CeRu2B2 (cerium ruthenium boride) (No. 70) | r2SCAN | E_f: -0.60 eV per atom
Ti3Ni3GaSi2 (titanium nickel gallium silicide) (No. 189) | r2SCAN | E_f: -0.73 eV per atom
Bi3O3(BO3) (No. 148) | r2SCAN | E_f: -1.59 eV per atom
Cs2HgI4 (P21/m) | r2SCAN | E_f: -1.22 eV per atom
Ba2Mn2As2O (C2/m) | r2SCAN | E_f: -1.52 eV per atom
Tl2Cd3Te4 (thallium cadmium telluride) (No. 15) | r2SCAN+rVV10 | E_f: -0.41 eV per atom
Ra2Fe2O5 (radium iron oxide) (No. 139) | r2SCAN | E_f: -2.16 eV per atom
Rb2C2O4(CO3) (No. 4) | r2SCAN | E_f: -1.60 eV per atom
RbCuRu2O6 (P-1) | r2SCAN+rVV10 | E_f: -1.18 eV per atom
NaAcTcO4 (Aem2) | r2SCAN | E_f: -2.45 eV per atom
CaCrCl6 (R3) | r2SCAN+rVV10 | E_f: -1.76 eV per atom
Gd-Pd-Bi compound GdPd8Bi (No. 83) | r2SCAN | E_f: -0.42 eV per atom
AgBiSn2Se4 (silver bismuth tin selenide) (No. 12) | r2SCAN+rVV10 | E_f: -0.37 eV per atom
double perovskite Pb2FeMoO6 | r2SCAN+rVV10 | E_f: -1.72 eV per atom
HgAsO3 (No. 162) | r2SCAN+rVV10 | E_f: -1.09 eV per atom
LiZn2BO4 (No. 7) | r2SCAN | E_f: -2.08 eV per atom
AcTiO3 (R-3m) | r2SCAN+U | E_f: -3.53 eV per atom
arsenic (As) (No. 220) | PBE | E_f: 0.36 eV per atom [experiment: As (yellow): formation enthalpy = 14.6 kJ/mol, or 0.151 eV/atom (298 K)]
LiNbO3-type FeScO3 | r2SCAN+U+rVV10 | E_f: -2.80 eV per atom
CsNa2H3 (cesium sodium hydride) (No. 139) | r2SCAN | E_f: -0.27 eV per atom
magnesium hafnate (MgHfO3) (No. 148) | PBE | E_f: -3.11 eV per atom
distrontium silicate (Sr2SiO4) (No. 139) | r2SCAN | E_f: -3.06 eV per atom [experiment: Sr2SiO4 (phase not stated): formation enthalpy = -2304.5 kJ/mol (298 K)]
La-Au-Cd compound LaAuCd2 (No. 63) | r2SCAN | E_f: -0.58 eV per atom
KAlWO5 (potassium aluminum tungsten oxide) (No. 164) | r2SCAN | E_f: -2.58 eV per atom